[r²SCAN on r²SCAN+rVV10 geometries] amorphous phase of HfSiO4, one Ne atom (remark: not checked against measurements; a learned potential made the glass): median over 5 cells of the minimum solution energy (relative to the free gas, negative if bound) = -0.07 eV
[r²SCAN+rVV10] bare Cu(111), tricarbonyl(2,3-dimethylbutadiene)ruthenium adsorbed on a full inhibitor layer of 3-hexyne (bound by hexyne → C6H9* + ½ H2; 2.7 per nm²), less one molecule per cell,, 1.48 nm² cell: shortest hydrogen–copper distance, from the molecule to the surface = 2.69 Å, height of the precursor's Ru relative to the undisturbed layer's topmost non-H atom = 1.5 Å, q_Bader of the adsorbed molecule = -0.05 e
[PBEsol ΔSCF on r²SCAN+rVV10 geometries] hydroxylated wz-ZnO(0001) (5.6 μ-OH nm⁻²), O atom (bonded to H and C, and to Zn of the surface; donating an H bond to O) of intact adsorbed acetic acid, coverage 0.92 per nm² (remark: the slab has an unscreened polarization field; the slab's own field lowers the top's lines by roughly 0.2 eV against the substrate's; at best metastable, as a reacted form is lower; a bond of the surface opens): O 1s binding energy (referenced to the vacuum level of the adsorbate-free surface, calibrated to one measured line) = 535.49 eV, O 1s binding energy shift relative to the substrate peak = 1.96 eV
[DFT-r2SCAN] InGaZnO4 (amorphous, quench rate = 270 K/ps), O atom (bonded to 1 In and 2 Ga; 3.13 Å from the defect) at an O vacancy (charge 0; the missing O was bonded to 2 In and 1 Ga; nearest metals In at 1.0 Å, In at 2.2 Å, Ga at 2.9 Å, Ga at 3.4 Å and Zn at 3.7 Å) (remark: such values missed their lab check; a learned potential made the glass; the structure isn't a minimum in HSE06): C_Q (e²qQ/h) of ¹⁷O = 5.32 MHz, asymmetry parameter of the nuclear quadrupole interaction = 0.38
[LC-ωPBE] SiO2/Si0.75Ge0.25(001) strained to Si, Si dangling bond (backed by two Si and one Ge, a model of the Pb1 centre) near the interface, 1.0 Å into the Si0.75Ge0.25 from interface 1, total charge 0, reaction: Si• + HF → Si-F + H (remark: one path at one site in one model; a route with other bond changes is lower; an end point may not be fully relaxed; more than one step, with one saddle converged; not checked against measurements): E_TS − E(DB⁰) − E(HF, gas) = 2.14 eV
[B2GP-PLYP-D3(BJ)//ωB97X-D3(BJ)] the gas-phase dissociation SeCl(OEt) → Se(OEt) + Cl (remark: not checked against measurements): BDE(0 K) = 2.58 eV
[RPBE] a 6-atom Rh cluster on bare WC(0001), ending in W, lowest form found, unreacted with the surface (remark: the same calculation in r2SCAN+rVV10 missed its lab check; a larger cell may hold a lower, longer shape): energy gain per atom on clustering of isolated adatoms (positive if clustering is favorable) = 0.18 eV, dissociation energy for loss of one atom as an isolated adatom = 0.19 eV, formation energy per atom with respect to bulk metal = -0.53 eV, mean adsorption energy per atom relative to free atoms (positive = exothermic) = 5.52 eV, energy required to break up into separate 4- and 2-atom clusters on the surface = 0.39 eV, energy required to break up into separate 3- and 3-atom clusters on the surface = 0.23 eV
[harmonic transition-state theory on RPBE//rev-vdW-DF2] surface decomposition of SiCl3CH3* to SiCl2CH3* + Cl* on the Si termination of CoSi2(111) (remark: the reactant is unbound in this method, so this means little): log10 k_f(200 °C) in s⁻¹ = -2.7, log10 k_f(300 °C) in s⁻¹ = -0.2, log10 k_f(400 °C) in s⁻¹ = 1.7
[rev-vdW-DF2] Sc(cyclo[CCHCHCHCH])Cp2 adsorbed on Al/Sc-terminated Al3Sc(111) (remark: the surface itself rearranges): shortest interfacial Sc–Al bond, adsorbate Sc to surface Al = 2.77 Å, shortest adsorbate-surface Sc-Sc bond length = 3.57 Å, shortest interfacial C–Sc bond, adsorbate C to surface Sc = 2.44 Å, shortest interfacial C–Al bond, adsorbate C to surface Al = 2.20 Å, max. Sc-C bond length (adsorbate) = 2.80 Å, r_max(C–C), adsorbate-internal bonds = 1.47 Å
[harmonic transition-state theory on RPBE//rev-vdW-DF2] SiH2F(a) → SiH2(a) + F(a) on the Mo(111) facet: log10 k_f(200 °C) in s⁻¹ = 9.7, log10 k_f(300 °C) in s⁻¹ = 10.3, log10 k_f(400 °C) in s⁻¹ = 10.7, log10 k_b (s⁻¹ per site, unit coverages) at 300 °C = 6.8
[HSE06 ΔSCF] SiO2/Si(001) stack (structure 2), added Cl atom (bonded to 1 Si at 2.10 Å; 0.7 Å into the amorphous SiO2 from the interface) at a regular Si-Si bond with added H and Cl (charge 0; 1.0 Å into the Si from the interface) in a stack (remark: atoms' shifts narrowly missed their lab check; one small model of the interface): Cl 2p3/2 peak position in binding energy (zero at the Si VBM, one-point experimental calibration) = 198.80 eV
[optB88-vdW//rev-vdW-DF2] SiBr adsorbed on Si-terminated C54-TiSi2(111) precovered with 17.6 Si per nm², 1.36 nm² cell (remark: the same calculation in rev-vdW-DF2 missed its lab check on clean surfaces; the surface itself rearranges; the layer rearranges into a lower form than its reference; the layer has a lower arrangement that the search missed; the search may have missed a lower arrangement of the layer): ΔE_f (vs. SiH4(g), HBr(g), H2(g)) = -2.02 eV, coverage-induced change in adsorption energy from the clean surface (positive if weaker) = -1.06 eV
[HSE06 ΔSCF] amorphous InGaZnO4 with an amorphous HfO2 overlayer, In atom (bonded to 5 O at 2.04 to 2.26 Å; 1.4 Å into the amorphous InGaZnO4 from the interface) in a stack (remark: atoms' shifts narrowly missed their lab check; one small model of the interface): In 3d binding energy shift relative to the average inside the amorphous InGaZnO4 = -0.25 eV
[DFT-HSE06] β-silicon nitride, Ti–vacancy defect pair (Ti_{Si}–Vac_{N}), charge -3, spin 1, on the N site with 3 Si at a mean 1.74 Å, about Cs symmetry, nucleus: Si with 4 N at 1.67 to 1.74 Å, 4.96 Å from the atom with the most spin, mean of 2 alike (remark: the ground state is unsure; the isotropic part lacks core polarization): isotropic HFCC of ²⁹Si = -7.63 MHz, axial spin-dipolar term b of the ²⁹Si A-tensor (A∥ = a_iso + 2b) = -0.51 MHz
[DFT-r2SCAN] tantalum (space group Im-3m), under a constant hydrostatic pressure of 4 GPa, in shear on (112) along [-1-11], other stresses relaxed, stress and strain counted from the hydrostatic state: lowest vibrational frequency of a small supercell strained 10.5% in shear (rigid translations removed, imaginary shown as negative) = 1.34 THz, lowest vibrational frequency of a small supercell strained 14% in shear (rigid translations removed, imaginary shown as negative) = 0.84 THz
[r²SCAN+rVV10] Ba-doped polar orthorhombic HfO2 (Pca2₁) with Ba on 3.12% of cation sites and charge-compensating vacancies on 1.56% of O sites, (001) film at +3% biaxial strain, one quasi-random Hf31BaO63 cell, uniform polarization reversal with oxygen crossing the cation planes, through Pbcm (remark: not checked against measurements): polarisation switching barrier = 170.3 meV per formula unit, relative energy of the reversed state (initial state = 0, dopants not redistributed) = 0.0 meV per formula unit, switched charge density along c divided by two (P_s) = 72.5 μC cm⁻²
[DFT-r2SCAN] aluminum (space group Fm-3m), in biaxial tension in (111), equal strains in the plane, free along its normal: frequency of the softest non-translational phonon mode in a small supercell under 10% biaxial strain (negative values denote imaginary modes) = 1.49 THz
[transition-state theory on ωB97M-V//r²SCAN+rVV10] methyl-terminated amorphous SiO2 with residual OH (2.8 Si-CH3 and 1.4 OH per nm²), a model of SiOCH, reaction O-H* + HfCp2Me2 → O-Hf(C5H5)2Me* + CH4 (HfCp2Me2 = bis(cyclopentadienyl)dimethylhafnium), 1.45 nm² cell, gas at 10 Pa (remark: not checked against measurements; one patch of a glass that a learned potential made; the slab may have a lower form): Arrhenius activation energy for product desorption into the gas phase at 250 °C = 0.07 eV, common logarithm of k_des in s⁻¹ for the volatile product at 250 °C = 11.8
[RPBE + harmonic transition-state theory on rescaled r²SCAN geometries and vibrations] Mo3Al (space group Pm-3n), O hopping between interstitial positions, under 1 bar each of H2O and H2, as if the solution stayed dilute and no compound formed (remark: not checked against measurements): common logarithm of the permeability coefficient in atoms per metre per second at 100 °C = -19.6, common logarithm of the permeability coefficient in atoms per metre per second at 400 °C = -1.6, common logarithm of the permeability coefficient in atoms per metre per second at 800 °C = 6.9
[B2GP-PLYP-D3(BJ)//ωB97X-D3(BJ)] the gas-phase dissociative ionization e⁻ + AlI → Al + I⁺ + 2 e⁻ (remark: not checked against measurements): thermochemical threshold at 0 K = 13.97 eV
[r²SCAN-D4/SMD//B3LYP-D4] the aqueous cleavage of the B-O bond of B(OH)2-OSi(OH)3 (a cluster model of borosilicate glass) by water (helped by H2PO4⁻), 3 further explicit waters, etchant at 1 mol/L, associative path (remark: this method missed its lab check; the change with temperature is unreliable): common logarithm of the transition-state theory (TST) rate per bond per second in 1 molar etchant at 80 °C = 8.3, common logarithm of the transition-state theory (TST) rate per bond per second in 1 molar etchant at 160 °C = 7.2
[PBE0-D3(BJ)] gas-phase reaction SiF4 + H2O → SiF3(OH) + HF (remark: not checked against measurements; the barrier from the reactants' complex may be much higher): apparent enthalpy barrier of the single step at 298 K, relative to infinitely separated reactants = 88.5 kJ mol⁻¹, entropy change from separated reactants to the transition state of one step (298 K, 1 bar) = -134 J/(mol K)
[rev-vdW-DF2] reaction CNH* → CN* + H* on Al/Ni-terminated NiAl(110) precovered with 6.4 CN per nm², 0.94 nm² cell (remark: the layer rearranges into a higher form than its reference, and a lower one may exist): transition-state N–H bond length for the bond being broken = 1.44 Å, rigid-slab imaginary frequency at the first-order saddle point, given as a positive number = 1120 cm-1, Bader charge on the adsorbate in the transition state (net) = -0.68 e, zero-point energy correction to the forward activation energy = -0.16 eV
[LAK on r²SCAN geometries] In2O3 (amorphous), O atom (bonded to 4 In; 3.38 Å from the defect) at interstitial H (charge +1; as a hydroxyl; nearest metals In at 2.5 Å, In at 2.6 Å, In at 2.7 Å, In at 2.8 Å and In at 3.0 Å) (remark: such values missed their lab check; a learned potential made the glass): C_Q (e²qQ/h) of ¹⁷O = -3.16 MHz
[HSE06 on r²SCAN geometries] In-Ga-Zn oxide (amorphous, 2:1:1 metal atomic ratio), O atom (bonded to 3 In and 1 Zn; 3.83 Å from the defect) at interstitial H (charge +1; as a hydroxyl; nearest metals Ga at 2.5 Å, Zn at 2.6 Å, In at 2.7 Å, Zn at 2.8 Å and In at 3.0 Å) (remark: such values missed their lab check; a learned potential made the glass; includes a lasting rearrangement of the glass; the sign means little, as η is near 1): C_Q (e²qQ/h) of ¹⁷O = 1.75 MHz
[DFT-r2SCAN] Lu-Nb co-doped Pbcn HfO2 (3.12 cat.% Lu, 3.12 cat.% Nb), stress-free, one quasi-random Hf30LuNbO64 cell (remark: not checked against measurements): shortest lattice parameter of the pseudocubic cell = 4.908 Å, intermediate-length cell edge in the pseudocubic setting = 5.223 Å, maximum pseudocubic lattice parameter = 5.742 Å
[optB88-vdW//rev-vdW-DF2] SiHCl3(a) → SiHCl2(a) + Cl(a) on the W(110) facet (remark: the same calculation in rev-vdW-DF2 missed its lab check; it probably has a faster way to split; the saddle is mainly another motion than the bond's breaking): forward activation barrier from the adsorbed reactant = 0.10 eV, E_TS relative to the gas-phase reactant = -0.49 eV
[PBE0-D3(BJ)//ωB97X-D3(BJ)] gas-phase dissociative electron attachment e⁻ + RuCpMe → RuCp⁻ + CH3 (remark: not checked against measurements; a ground state's spin is unsure): thermochemical threshold at 0 K = 2.32 eV
[r²SCAN+rVV10] HfCl4 on a-HfO2 with 6.7 F per nm², coverage 0.84 per nm², intact (remark: one small patch, and a learned potential made the glass; the surface is metastable, as it has a lower form; a bond of the surface opens): closest bonding distance of adsorbate Cl to surface Hf = 2.67 Å, closest bonding distance of adsorbate Hf to surface F = 2.15 Å, largest Δd(Hf-Cl) on adsorption = 0.246 Å
[r²SCAN ΔSCF on r²SCAN+rVV10 geometries] clean (100) surface of silicon with p(2×2) ordering of buckled dimers, N atom (bonded to 2 C and Zr) of intact adsorbed ZrCp(NMe2)3, coverage 0.85 per nm² (remark: its lab check passed, but had no case like this; partly dissociated, with a bond stretched by over 18%): N 1s binding energy (referenced to the vacuum level of the adsorbate-free surface, calibrated to one measured line) = 403.21 eV
[scalar-relativistic r²SCAN] isolated neutral F–I diatomic system, lowest electronic state found, spin-unrestricted: ⟨S²⟩(R = 0.2 Å) = 2.00, ⟨S²⟩(R = 0.25 Å) = 2.00, ⟨S²⟩(R = 0.3 Å) = 0.00, ⟨S²⟩(R = 0.35 Å) = 0.00, ⟨S²⟩(R = 0.4 Å) = 0.00, ⟨S²⟩(R = 0.45 Å) = 0.00
[RPBE//rev-vdW-DF2] N-adsorbed IrSi(011) (Si termination, axis order b < a < c), 1.57 nm² cell (remark: not checked against measurements; the surface itself rearranges; lies above a mixture of thinner and denser layers in rev-vdW-DF2): adsorbate formation energy averaged over the layer, 2.5 nm⁻², with the chemical potential set by N2(g) = 1.12 eV, adsorbate formation energy averaged over the layer, 5.1 nm⁻², with the chemical potential set by N2(g) = 1.02 eV